DFT results

CoPt, (001)-oriented film, approximately 7 Å thick, with Rh on the outermost Pt sites by r2SCAN+SOC -> work function 4.74 eV
TaRu<sub>2</sub>In in Fm-3m, (110)-oriented surface, slab thickness = 8.9 Å by GGA-PBEsol -> surface energy 2.33 J/m²